Simulation summary

Si(111):H with one H per top Si, etch step (*Si)SiH(OH)2 + HF(g) + H2O(g) → *SiH + H2O(g) + SiHF(OH)2(g) (HF breaking the last Si-Si back bond, with H2O as the proton's relay), 1.15 nm² cell by rev-vdW-DF2//r2SCAN+rVV10 (remark: r2SCAN+rVV10 missed its lab check on barriers; a lower path may exist) -> ΔE‡ relative to the adsorbed state 1.75 eV, TS energy relative to separated reactants 0.71 eV, reverse activation energy from the adsorbed products 2.46 eV
AlN(0001) with 3/4 ML NH2 and 1/4 ML NH3 on the top-layer Al atoms, reaction N-H* + Ru(cymene)(chd) → N-Ru(chd)(cymene·H)* (Ru(cymene)(chd) = (1,3-cyclohexadiene)(p-cymene)ruthenium), 1.00 nm² cell by rev-vdW-DF2//r2SCAN+rVV10 (remark: r2SCAN+rVV10 missed its lab check on barriers; a lower path may exist; crowded by its periodic images; the polar slab has an unscreened field) -> ΔE‡ (from the adsorbed state) 2.60 eV, TS energy relative to separated reactants 1.82 eV
amorphous Si3N4 with 4.3 NH2 and 4.3 NH per nm², reaction N-H* + SiH3(NiPr2) → N-SiH3* + HNiPr2 (SiH3(NiPr2) = (diisopropylamino)silane), 1.16 nm² cell by ωB97M-V//r2SCAN+rVV10 (remark: r2SCAN+rVV10 missed its lab check on barriers; a lower path may exist; its edge-sharing tetrahedra may be unusually reactive; one patch of a glass that a learned potential made; the slab has a lower form) -> ΔE‡ (from the adsorbed state) 1.35 eV, TS energy relative to separated reactants 0.57 eV
otherwise H-terminated Ge(110), reaction SiH2Cl* + H* → SiH2* + HCl(g) (elimination from an adsorbed fragment; the group's Cl leaves with the other site's H) at two bonded surface atoms (Ge-SiH2Cl and Ge-H), 1.36 nm² cell by r2SCAN+rVV10 (remark: not checked against measurements) -> activation energy barrier (E_a) 2.24 eV
amorphous HfO2 with 6.7×10¹⁴ OH/cm², reaction EtSH → SEt* + H* (by S-H scission; EtSH = ethanethiol), 1.19 nm² cell by optB88-vdW//r2SCAN+rVV10 (remark: r2SCAN+rVV10 missed its lab check on barriers; one patch of a glass that a learned potential made; other bonds change too) -> ΔE‡ (from the adsorbed state) 0.48 eV, TS energy relative to separated reactants -0.51 eV
α-quartz SiO2(0001) with 9.7 F per nm², etch step (*O)2SiF2 + ClF3(g) → (*O)SiF3 + *OClF2 (ClF3 breaking the Si-O back bond), 1.44 nm² cell by RPBE//r2SCAN+rVV10 (remark: r2SCAN+rVV10 missed its lab check on barriers; a lower path may exist) -> ΔE‡ relative to the adsorbed state 2.19 eV, TS energy relative to separated reactants 2.35 eV, effective barrier, defined as the largest rise from any state to a later state 2.35 eV
clean TiN(100), reaction [C4H9S]* + Mo(PhEt)2 → [C4H9S]Mo(PhEt)* + PhEt (Mo(PhEt)2 = bis(ethylbenzene)molybdenum) at a full inhibitor layer of butanethiol (bound by BuSH → C4H9S* + ½ H2; 5.6 per nm²), less one molecule per cell,, 1.78 nm² cell by optB88-vdW//r2SCAN+rVV10 (remark: not checked against measurements; from a constrained structure, not a true saddle; its electronic state is in doubt; the reference layer relaxed to a lower form) -> ΔE‡ (from the adsorbed state) 3.59 eV
amorphous Al2O3 with 7.2 OH per nm², carrying the product of Mo(cht)(CO)3 → Mo(cht)(CO)2* + CO, reaction Mo(cht)(CO)2* + H2 → Mo(cht)(CO)(H2)* + CO, 1.11 nm² cell by r2SCAN+rVV10 (remark: not checked against measurements; one patch of a glass that a learned potential made; the ligand could probably leave far faster unaided; the slab has a lower form) -> ΔE‡ (from the adsorbed state) 1.90 eV, TS energy relative to separated reactants 1.76 eV
amorphous-phase Zr2Al2O7, reaction Al-O + NH3 → Al-NH2 + H-O of one molecule with one Al-O bond, at one 1.78 Å bond picked as typical, with the attacked Al bonded to 5 O, and the leaving O to 2 Al and 1 Zr at angles of 95° and 136° to the bond by r2SCAN on r2SCAN+rVV10 geometries (remark: barely checked against measurements; a learned potential made the glass; other bonds change too; probably about 0.2 eV too low, to judge by coupled cluster on molecules; the search is unsure in glasses with a metal; the attacked bond doesn't fully break) -> activation energy E_a from the lowest-energy pre-reaction state at the bond 1.02 eV
amorphous TiO2 with 4.1×10¹⁴ OH/cm², reaction O-H* + HfCp(OMe)3 → O-Hf(OMe)3* + CpH (HfCp(OMe)3 = (cyclopentadienyl)trimethoxohafnium), 1.46 nm² cell by optB88-vdW//r2SCAN+rVV10 (remark: r2SCAN+rVV10 missed its lab check on barriers; a higher saddle may lie on the way; one patch of a glass that a learned potential made) -> ΔE‡ (from the adsorbed state) 0.89 eV, TS energy relative to separated reactants -1.35 eV
amorphous InGaZnO4 with 6.9 OH per nm², reaction Mo(CO)6 → Mo(CO)5* + CO, 1.16 nm² cell by r2SCAN+rVV10 (remark: this method missed its lab check on barriers; one patch of a glass that a learned potential made; the slab has a lower form) -> ΔE‡ (from the adsorbed state) 1.05 eV, TS energy relative to separated reactants 0.30 eV
(0001) face of 4H-SiC with a single hydrogen atom on every outermost silicon, reaction Si-H* + Ru(EtCp)2 → Si-Ru(EtCp)* + EtCpH (Ru(EtCp)2 = bis(ethylcyclopentadienyl)ruthenium), 0.98 nm² cell by r2SCAN+rVV10 (remark: this method missed its lab check on barriers; a lower path may exist; crowded by its periodic images; on the hexagonally stacked one of this polytype's two terraces; the saddle covers only part of the step; the saddle may be that of another motion) -> ΔE‡ (from the adsorbed state) 3.37 eV
clean 2×1 Ge(001) with all top-layer sites occupied by silicon, reaction SiH3CH3(g) → SiH2CH3* + H* (dissociative adsorption) at the two atoms of one dimer (bare Si and bare Si), 2.56 nm² cell by HSE06-D3(BJ)//r2SCAN+rVV10 (remark: r2SCAN+rVV10 missed its lab check on barriers) -> transition-state energy relative to the adsorbed state 0.31 eV, transition state energy with respect to the isolated reactants -0.40 eV, backward reaction barrier 2.00 eV, energetic span of the reaction path (largest rise from any state to a later one) 0.31 eV
clean tungsten (110) surface, reaction Ru(C6H6)(chd) → C12H13Ru* + H* (by C-H scission; Ru(C6H6)(chd) = (benzene)(1,3-cyclohexadiene)ruthenium), 1.13 nm² cell by RPBE//r2SCAN+rVV10 (remark: r2SCAN+rVV10 missed its lab check on barriers; crowded by its periodic images; the adsorbed molecule has a nearly broken bond) -> ΔE‡ (from the adsorbed state) 1.02 eV
clean molybdenum (110) surface, reaction SiMe3(NHSiMe3) → hmds* + H* (by N-H scission; SiMe3(NHSiMe3) = hexamethyldisilazane), 1.12 nm² cell by r2SCAN+rVV10 (remark: this method missed its lab check on barriers) -> ΔE‡ (from the adsorbed state) 0.73 eV, TS energy relative to separated reactants -0.35 eV
clean TiC(100), reaction SiMe3(NMe2) → C5H14NSi* + H* (by C-H scission; SiMe3(NMe2) = (dimethylamino)trimethylsilane), 1.21 nm² cell by rev-vdW-DF2//r2SCAN+rVV10 (remark: r2SCAN+rVV10 missed its lab check on barriers) -> ΔE‡ (from the adsorbed state) 1.07 eV, TS energy relative to separated reactants 0.11 eV